Computed values

interstitial B at the Σ9 (221)[1-10] symmetric tilt grain boundary in CsCl-type RuAl, 1.25 solute atoms per nm² by GGA-PBEsol (remark: not checked against measurements) => segregation energy at the most favorable site relative to the corresponding bulk RuAl site, negative if segregating -1.75 eV